When SrC2 (strontium dicarbide) (C2/m) is calculated with r²SCAN+rVV10, the net magnetic moment μ is 0.0 μB per atom.